DFT results

* silylation channel of the gas-phase Ti(CH3)Cl3 + SiHCl3 reaction leading to Ti(SiCl3)Cl3 + CH4: ωB97X-D3(BJ) Ti–C bond distance (reacting bond, first reactant) 2.01 Å, Mayer bond order of the reacting Ti-C bond in the first reactant 1.20, Hirshfeld charge of Ti in the first reactant 0.45 e, reacting H-Si bond distance in reactant 2 1.47 Å, second-reactant Mayer bond order for the H–Si bond that undergoes reaction 0.94